Simulation summary

r2SCAN with HSE06 band edges run on tetragonal double perovskite Sr2GaSbO6, magnesium dopant on a gallium site (Mg_Ga) (remark: further charges may be stable) finished: (0/−) charge transition level above the VBM = 0.69 eV, (0/−) charge transition level below the CBM = 2.54 eV